Calculated properties

Crystal	System	Method	Remark	Mo-Cl distance at the transition state (a bond that the reaction breaks) [Å]	Lower bound on the transition state's imaginary frequency [cm-1]	Zero-point correction to the transition-state energy (relative to the separated reactants) [eV]
1 ML H(fcc)/Ru(0001)	reaction MoOCl4 → MoOCl3* + Cl*, lateral cell area: 1.01 nm²	r²SCAN+rVV10	the saddle may be that of another motion	3.41	24	-0.02